{"compound": "reaction Mo(PhEt)* → Mo* + PhEt* on Mo(111)", "system": "PhEt: ethylbenzene", "method": "harmonic transition-state theory on rev-vdW-DF2", "remark": "this method missed its lab check on barriers; no saddle, as the path falls straight to the products", "log10 of the forward rate constant in s⁻¹ (200 °C)": 6.1, "log10 of the forward rate constant in s⁻¹ (300 °C)": 7.1, "log10 of the forward rate constant in s⁻¹ (400 °C)": 7.8, "log10 of the backward rate constant in s⁻¹ (300 °C, per site at unit coverages)": 11.2}
{"compound": "the reaction CH3CH2CH* → CH3CH2C* + H* on Ru(0001)", "method": "harmonic transition-state theory on r²SCAN+rVV10//rev-vdW-DF2", "remark": "the same calculation in rev-vdW-DF2 missed its lab check on barriers", "log10 of the forward rate constant in s⁻¹ (200 °C)": 13.0, "log10 of the forward rate constant in s⁻¹ (300 °C)": 13.1, "log10 of the forward rate constant in s⁻¹ (400 °C)": 13.1, "log10 of the backward rate constant in s⁻¹ (300 °C, per site at unit coverages)": 5.8}